Calculated properties

Within r²SCAN+rVV10, the reaction Ru(tmm)(CO)3 → Ru(tmm)(CO)2* + CO (Ru(tmm)(CO)3 = tricarbonyl(trimethylenemethane)ruthenium) on dimerized Si(100)-(2×1) slab bearing one NH2 per dimer along one side of the row and one H per dimer along the other (supercell area of 1.18 nm²) is found to have a d_TS(Ru–N) of the bond formed in the reaction of 2.78 Å, a d_TS(Ru–C) of the bond cleaved in the reaction of 2.61 Å, a TS imaginary frequency (lower bound) of 129 cm^-1 and a zero-point energy difference between the transition state and the separated reactants of -0.03 eV.